At the r2SCAN-D4//rev-vdW-DF2 level, solid Co(nbd)(C5H5) (ordered model of a disordered molecular solid, C2/c symmetry, primitive-cell Z = 8) (remark: the same calculation in rev-vdW-DF2 missed its lab check on differences between like compounds) shows a ΔE_sub (static, no vibrations) of 80.2 kJ mol⁻¹, a subl. enthalpy (298 K, ΔE_static − 2RT approximation) of 75.3 kJ mol⁻¹ and a dispersion component (D4) of the static energy of sublimation of 53.6 kJ mol⁻¹. According to DFT-r2SCAN, H interstitial in amorphous InGaZnO₄ (-1 charge state, hydroxyl O coordinated to Ga (1.96 Å), Zn (2.15 Å) and In (2.63 Å), H 2.89 Å from its second-nearest O) (remark: a learned potential made the glass; this method's wavenumbers just missed their lab check) has a calculated harmonic O-H stretch frequency of 3759 cm^-1, a R_O-H of 0.965 Å and a QB(H) of 0.58 e.